{"compound": "MgO", "space_group": "Fm-3m", "system": "Na on Mg's site next to a vacancy of O, charge 0, spin 1/2, about C4v symmetry, nucleus: Mg with 5 O at 2.03 to 2.09 Å, with the most spin", "method": "PBEsol on HSE06 geometries", "remark": "the isotropic part lacks core polarization", "²⁵Mg Fermi contact term a_iso [MHz]": -17.3, "anisotropic ²⁵Mg hyperfine coupling constant b (A∥ = a + 2b) [MHz]": -1.61}